First-principles data

Co(0001) bonded to brookite-structured TiO2(110)
functional: r2SCAN+rVV10
remark: this method failed a lab check: a work of adhesion's change between two substrates
interfacial work of separation: 1.12 J m-2
Wad (capped at 2γ_metal): 1.12 J m-2
equilibrium wetting angle θeq: 124 degrees

In(101) bonded to rutile-structured SiO2(100)
functional: r2SCAN+rVV10
remark: this method failed a lab check: a work of adhesion's change between two substrates
interfacial work of separation: 0.26 J m-2
Wad (capped at 2γ_metal): 0.26 J m-2
equilibrium wetting angle θeq: 119 degrees
expt.: In on SiO2: work of adhesion = 0.208 J/m² (429 K, liquid metal, in ultrahigh vacuum, sessile drop)

Re(0001) on Ta2O5(100) (B-type pentoxide structure)
functional: r2SCAN+rVV10
remark: this method failed a lab check: a work of adhesion's change between two substrates
interfacial work of separation: 1.25 J m-2
Wad (capped at 2γ_metal): 1.25 J m-2
equilibrium wetting angle θeq: 128 degrees

rutile-type IrO2(110) grown on rhombohedral Bi2Te2Se(0001)
functional: r2SCAN+rVV10
remark: this method failed a lab check: work of separation
interfacial work of separation: 0.72 J m-2

Zn(0001) bonded to baddeleyite-structured ZrO2(−111)
functional: r2SCAN+rVV10
remark: this method failed a lab check: a work of adhesion's change between two substrates
interfacial work of separation: 0.63 J m-2
Wad (capped at 2γ_metal): 0.63 J m-2
equilibrium wetting angle θeq: 84 degrees

P6/mmm YB2(11-20) on Cmce CoGe2(201)
functional: r2SCAN+rVV10
interfacial work of separation: 2.81 J m-2
shortest distance across the interface: 2.12 Å
contact potential Vc: -1.78 eV

tetragonal CoSn2(101) grown on orthorhombic BaCu2S2(001)
functional: r2SCAN+rVV10
remark: this method failed a lab check: work of separation
interfacial work of separation: 1.32 J m-2

Fd-3m Ca2Ta2O7(100) on F-43m BN(110)
functional: r2SCAN+rVV10
interfacial work of separation: 1.12 J m-2
shortest distance across the interface: 1.41 Å
interface dipole potential step ΔV: 0.03 eV

face-centered cubic Al(111) grown on hexagonal LaCu2(0001)
functional: r2SCAN+rVV10
interfacial work of separation: 2.63 J m-2
shortest distance across the interface: 2.38 Å
contact potential Vc: -0.22 eV

In(101) bonded to N-terminated Ta2N(−12−11)
functional: r2SCAN+rVV10
interfacial work of separation: 1.85 J m-2
Wad (capped at 2γ_metal): 1.03 J m-2
equilibrium wetting angle θeq: 0 degrees
interlayer distance at the interface: 1.68 Å

α-Li2O(111) grown on tetragonal SnO2(101)
functional: r2SCAN+rVV10
interfacial work of separation: 1.47 J m-2
shortest distance across the interface: 1.90 Å
interface dipole potential step ΔV: -1.93 eV

orthorhombic FeSe2(010) grown on orthorhombic Ag2SeO4(011)
functional: r2SCAN+rVV10
interfacial work of separation: 0.84 J m-2
shortest distance across the interface: 2.11 Å
interface dipole potential step ΔV: -0.47 eV

P-6m2 NbN(10-10) on P21/c Ag2SiS3(001)
functional: r2SCAN+rVV10
remark: this method failed a lab check: work of separation
interfacial work of separation: 0.50 J m-2

NiAl(110) bonded to KCl(110)
functional: r2SCAN+rVV10
remark: this method failed a lab check: a work of adhesion's change between two substrates
interfacial work of separation: 0.34 J m-2
Wad (capped at 2γ_metal): 0.34 J m-2
equilibrium wetting angle θeq: 146 degrees

Bi(0001) bonded to TiN(110)
functional: r2SCAN+rVV10
interfacial work of separation: 1.11 J m-2
Wad (capped at 2γ_metal): 0.62 J m-2
equilibrium wetting angle θeq: 0 degrees
interlayer distance at the interface: 2.64 Å

rhombohedral Sr3P2O8(0001) grown on orthorhombic LaGaO3(110)
functional: r2SCAN+rVV10
interfacial work of separation: 1.23 J m-2
shortest distance across the interface: 2.44 Å
interface dipole potential step ΔV: -1.32 eV